Calculated properties

Formula & Symmetry & Case & Method & Remark & Result \\
\hline
Ni2Al3 & P-3m1 & Bi impurity, rich limits from the elemental reference phases or the onset of spontaneous vacancy formation, neglecting secondary compound phases & r²SCAN & this method missed its lab check; this route is in doubt & equilibrium activation energy Q for diffusion via Ni vacancies in the Ni-rich limit, measured from its lowest-energy site 7.07 eV; activation energy for Al-vacancy-mediated diffusion at equilibrium under Ni-rich conditions, referenced to the most stable site 2.79 eV; activation energy for Ni-vacancy-mediated diffusion at equilibrium under Al-rich conditions, referenced to the most stable site 2.81 eV; equilibrium activation energy Q for diffusion via Al vacancies in the Al-rich limit, measured from its lowest-energy site 3.86 eV \\
non-crystalline In-Zn oxide of metal composition In:Zn = 1:5 & - & O atom (of a hydroxyl; neighbours Zn at 2.04 Å (which has 4 O), Zn at 2.13 Å (4 O), Zn at 2.17 Å (5 O); H at 0.975 Å; 0.97 Å from the defect) at interstitial H (charge +1; as a hydroxyl; nearest metals Zn at 2.4 Å, Zn at 2.4 Å, Zn at 2.5 Å, Zn at 2.8 Å and Zn at 2.8 Å) & r²SCAN & not checked against measurements; a learned potential made the glass; without the cell's charged background, about 0.2 eV higher per unit of positive charge; with the core hole its sign may differ & initial-state O 1s core-level shift (CLS) from the mean O binding energy in the defect-free film 0.90 eV; ΔE_B(O 1s, initial state) with respect to the same site in the defect-free cell 1.58 eV \\
the aqueous equilibrium [Y(C2H4NO2)(H2O)6]²⁺ + C2H4NO2⁻ ⇌ [Y(C2H4NO2)2(H2O)4]⁺ + 2 H2O & - & ligand, in any protonation state: glycinate & r2SCAN-D4/SMD//B3LYP-D4 with no outer waters & the same calculation in ωB97M-V/SMD missed its lab check; the method's mean absolute error on like measurements is 10.1 log units & log₁₀ K_bind (25 °C) 9.7 \\
an As dangling bond (backed by two Ga and one As) with added OH near the interface of Al2O3 on As-terminated GaAs(001) & - & 1.2 Å into the GaAs from interface 2, the lower As-terminated (001) face of GaAs against Al2O3 & r²SCAN & one site in one model; one charge is only metastable; a lower structure may be missing; the passivant also bonds to other atoms; a nearby site is lower; a lower state of another sort isn't counted; the same calculation in HSE06 missed its lab check & trap energy E_T − E_V for the 0/-1 transition, with respect to the GaAs valence band 0.95 eV \\
bilayer PbBr2 with CdI2-type layers stacked antiparallel in AbC AcB order & - & anion positions in capital letters, lowest atomic plane first & r2SCAN+rVV10 & not checked against measurements & K-point valence band edge referenced to the upper vacuum level -7.253 eV; layer-resolved VBM weight (layer 1, numbered bottom to top) 3 %; layer-resolved VBM weight (layer 2, numbered bottom to top) 97 %; conduction band minimum at Γ relative to the top vacuum level -4.136 eV; share of the CBM partial charge density in layer 1 from the bottom 66 %; share of the CBM partial charge density in layer 2 from the bottom 34 % \\
bixbyite yttrium sesquioxide & - & Si_Y, yttrium site having 6 oxygen neighbours, mean distance 2.28 Å, excess of spin-up over spin-down worth 0 μB at charge -1 and 1 μB at charge -2, charge -2 relaxed to a metastable form & r²SCAN & it has rearranged away from the named sites; one charge would lose its carrier to a band; such values missed their lab check & reorganization energy in charge state -1, from the optimized geometry of charge state -2 1.20 eV; HR factor, q = -1, starting at the q = -2 geometry 33; effective vibrational energy ħΩ of the charge -1 state along the -1/-2 configuration coordinate 32 meV; effective vibrational energy ħΩ of the charge -2 state along the -1/-2 configuration coordinate 30 meV \\
germanium (Ge) & - & W_Ge, experimental a₀, defect charge 0, spin state S = 1, approx. Td & HSE & - & total spin population on the Ge atoms 0.23 electrons; total spin population on the W atoms 1.77 electrons \\
amorphous mixed oxide of indium, gallium and zinc in the atomic proportions 3:2:1 & - & Zn atom (bonded to 5 O; 3.69 Å from the defect) at interstitial H (charge -1; as a hydroxyl; nearest metals In at 2.4 Å, Zn at 2.4 Å, In at 2.5 Å, Ga at 2.6 Å and In at 3.1 Å) & HSE06 on r2SCAN geometries & such values missed their lab check; a learned potential made the glass; metals trap two of the electrons, and in HSE06 such forms are almost never as stable as charge +1 & ⁶⁷Zn NMR quadrupolar coupling parameter C_Q 24.8 MHz \\